Calculations on orthorhombic Ti₃MoCN₃ (space group Amm2) (-3% (001) biaxial strain) with GFN1-xTB (tight binding) yield an E(ε) − E(0) of 14.69 meV/atom and a mean in-plane normal stress in the tension-positive convention of -4.747 GPa.